DFT results

Q: What does DFT (r2SCAN) give for an In atom (with a share of the trapped electrons; neighbours O at 2.08, 2.12, 2.25 and 2.31 Å; nearest metal In at 2.93 Å; 2.76 Å from the defect) at interstitial H (charge -1; as a hydroxyl; nearest metals Zn at 2.4 Å, Ga at 2.5 Å, Ga at 2.6 Å, In at 2.8 Å and Ga at 2.8 Å) in non-crystalline In–Ga–Zn oxide with [In]:[Ga]:[Zn] = 2:1:2 (remark: such values missed their lab check, which had only other elements; a learned potential made the glass; the structure isn't a minimum in HSE06; it may ionize in a larger cell; metals trap two of the electrons, and in HSE06 such forms are almost never as stable as charge +1; includes a lasting rearrangement of the glass; the sign means little, as η is near 1)?
A: The C_Q (e²qQ/h) of ¹¹⁵In is 205 MHz and the ηQ is 0.82.

Q: What does ωB97X-D3(BJ) give for gaseous RuF2(CO)2⁺ (quartet, cation of: dicarbonyldifluororuthenium)?
A: The Hirshfeld charge on Ru is 0.84 e, the Hirshfeld charge per F atom is -0.20 e, the Hirshfeld partial charge on each coordinated CO is 0.28 e, the Ru Hirshfeld spin population is 2.44, the integrated spin density on each F atom (Hirshfeld partitioning) is 0.26 and the Hirshfeld spin population on each CO ligand is 0.02.